Calculated properties

[CCSD(T)//ωB97X-D3(BJ)] gas-phase dissociative electron attachment e⁻ + SiMe3(NEtMe) → SiMe3 + NEtMe⁻ (remark: not checked against measurements): thermodynamic threshold energy at 0 K = 3.47 eV
[B2GP-PLYP-D3(BJ)//ωB97X-D3(BJ)] gas-phase dissociative electron attachment e⁻ + TeMe(NiPr2) → Te(NiPr2) + CH3⁻ (remark: not checked against measurements): thermodynamic threshold energy at 0 K = 1.99 eV
[PBE0-D3(BJ)//ωB97X-D3(BJ)] gas-phase dissociative ionization e⁻ + TaCl4(hfac) → TaCl3(hfac) + Cl⁺ + 2 e⁻, hfac: hexafluoroacetylacetonato (remark: not checked against measurements): thermodynamic threshold energy at 0 K = 16.15 eV
[PBE0-D3(BJ)//ωB97X-D3(BJ)] gas-phase dissociative ionization e⁻ + Hf(NMe2)2(OEt) → Hf(NMe2)(OEt) + NMe2⁺ (rearranged) + 2 e⁻ (remark: not checked against measurements): thermodynamic threshold energy at 0 K = 9.64 eV
[PBE0-D3(BJ)//ωB97X-D3(BJ)] the gas-phase ion-pair formation e⁻ + BCl(NMe2)2 → BCl(NMe2)⁻ + NMe2⁺ (rearranged) + e⁻ (remark: not checked against measurements): thermodynamic threshold energy at 0 K = 10.06 eV
[r2SCAN-D4//ωB97X-D3(BJ)] gas-phase dissociative ionization e⁻ + Y(NH2)(NEtMe)2 → Y(NEtMe)2⁺ (rearranged) + NH2 + 2 e⁻ (remark: not checked against measurements): thermodynamic threshold energy at 0 K = 8.79 eV
[r2SCAN-D4//ωB97X-D3(BJ)] gas-phase dissociative electron attachment e⁻ + Co(NH2)(iPr-amd) → Co(iPr-amd)⁻ + NH2, iPr-amd: N,N'-diisopropylacetamidinato (remark: not checked against measurements; a ground state's spin is unsure): thermodynamic threshold energy at 0 K = 2.98 eV
[PBE0-D3(BJ)//ωB97X-D3(BJ)] gas-phase dissociative electron attachment e⁻ + SbMe2(tBu) → SbMe(tBu)⁻ + CH3 (remark: not checked against measurements): thermodynamic threshold energy at 0 K = 1.53 eV
[PBE0-D3(BJ)//ωB97X-D3(BJ)] gas-phase dissociative ionization e⁻ + VCp(OH) → V(OH) + Cp⁺ + 2 e⁻ (remark: not checked against measurements): thermodynamic threshold energy at 0 K = 12.73 eV
[ωB97M-V//ωB97X-D3(BJ)] the gas-phase ion-pair formation e⁻ + Co(CO)2(NO)(NMe3) → Co(CO)2(NO)⁻ + NMe3⁺ + e⁻ (remark: not checked against measurements; spin-contaminated): thermodynamic threshold energy at 0 K = 7.26 eV
[CCSD(T)//ωB97X-D3(BJ)] dissociative ionization of gaseous VCl3(NCO) into VCl2(NCO) + Cl⁺ + 2 e⁻ by electron impact (remark: not checked against measurements; some of this molecule's thresholds have a large triples correction): thermodynamic threshold energy at 0 K = 16.18 eV
[B2GP-PLYP-D3(BJ)//ωB97X-D3(BJ)] the gas-phase dissociative electron attachment e⁻ + NbCl5(SMe2) → NbCl4(SMe2) + Cl⁻ (remark: not checked against measurements): thermodynamic threshold energy at 0 K = -0.50 eV
[PBE0-D3(BJ)//ωB97X-D3(BJ)] gas-phase dissociative electron attachment e⁻ + CoCp(NCMe) → Co(NCMe) + Cp⁻, NCMe: acetonitrile (remark: not checked against measurements; a ground state's spin is unsure): thermodynamic threshold energy at 0 K = 2.05 eV
[ωB97M-V//ωB97X-D3(BJ)] gas-phase dissociative ionization e⁻ + PtCl2(PMe3) → PtCl(PMe3)⁺ + Cl + 2 e⁻ (remark: not checked against measurements): thermodynamic threshold energy at 0 K = 10.97 eV
[ωB97M-V//ωB97X-D3(BJ)] gas-phase ionizing electron–TaF4(NiPr2) collision yielding F + TaF3(NiPr2)⁺ + 2e with the ion in a rearranged structure (remark: not checked against measurements): thermodynamic threshold energy at 0 K = 12.13 eV
[CCSD(T)//ωB97X-D3(BJ)] gas-phase dissociative ionization e⁻ + LaH(OEt)2 → La(OEt)2⁺ + H + 2 e⁻ (remark: not checked against measurements): thermodynamic threshold energy at 0 K = 7.50 eV